Computed values

formula  case  method  remark  valence band offset relative to the wurtzite phase (anion-aligned) [eV]  CBM relative to wurtzite CBM (aligned at the anions) [eV]
layered hexagonal (held flat) AlN with Li on 4.17% of the cation sites and P on 4.17% of the cation sites  stress-free, one quasi-random Al44Li2P2N48 cell  HSE06 on r2SCAN+rVV10 geometries  not checked against measurements  0.51  -0.30
rock salt Al0.67Sc0.33N with Zn on 8.33% of the cation sites and Ti on 8.33% of the cation sites  stress-free, one quasi-random Al24Sc16Ti4Zn4N48 cell  HSE06 on r2SCAN+rVV10 geometries  not checked against measurements  1.06  -0.69
rs-AlN with 12.5 cation% Be and 12.5 cation% Ge  fully relaxed Al₃₆Be₆Ge₆N₄₈ supercell, one special quasi-random structure  HSE06 on r2SCAN+rVV10 geometries  not checked against measurements  0.17  -0.05
B3-type AlN with Sb at 4.17% cation-site occupancy  fully relaxed Al₄₆Sb₂N₄₈ supercell, one special quasi-random structure  HSE06 on r2SCAN+rVV10 geometries  not checked against measurements  0.76  -0.75
Zn-doped layered hexagonal BeO (33.3% of cation sites, layers held flat)  fully relaxed Be₃₂Zn₁₆O₄₈ supercell, one special quasi-random structure  HSE06 on r2SCAN+rVV10 geometries  not checked against measurements  0.27  -0.26